We ran r2SCAN+U on Cu2SnV3(PO4)6 (P1) and found that its energy above the hull (EAH) is 29 meV atom⁻¹, its density ρ is 3.62 g/cm³ and its SOC-corrected formation energy is -2.272 eV per atom.
When NaNpCl6 (C2/m) is calculated with r2SCAN+rVV10, the electron effective mass perpendicular to the ab plane is 5.6 m_0, the effective mass of electrons along the crystallographic a axis is 10 m_0 and the electron effective mass along the b axis is 12 m_0.